Simulation summary

Ba5Zn4Ga in P4/mmm
functional: r²SCAN
spectral position of the reflectivity minimum: 670 nm
minimum reflectance of the dip: 56 %